DFT results

- InGaZnO$_4$ (amorphous), Ga atom (bonded to 4 O at 1.81 to 1.88 Å), non-defective cell, melt-quench realization 7: r2SCAN with semicore states (remark: such values missed their lab check; a learned potential made the glass) ⁷¹Ga QCC (C_Q) 9.9 MHz